Simulation summary

Sc₃Co₂IrSn₃ [No. 189]; DFT (r2SCAN); V_zz(Sc) -0.54 ×10²¹ V/m²; EFG asymmetry (Sc) 0.38; Sc quadrupolar coupling magnitude 2.89 MHz; highest-frequency Sc NQR line 0.611 MHz; V_zz(Co) 5.09 ×10²¹ V/m²; EFG asymmetry (Co) 0.79
Cs₃NaNp₃S₈ [No. 166]; r2SCAN+rVV10; Na quadrupolar coupling magnitude 1.09 MHz; highest-frequency Na NQR line 0.547 MHz
Ca2Cu3Si2 [C2/m]; DFT (r2SCAN); optical absorption per unit volume of a small spherical particle in water between 400 and 700 nm 20 μm²/μm³; optical absorption per unit volume of a small spherical particle in water between 700 and 1350 nm 6.5 μm²/μm³
Ba₆Pt₂Zn [No. 162]; DFT (r2SCAN); electronic density of states at the Fermi level N(E_F) 0.46 per eV per atom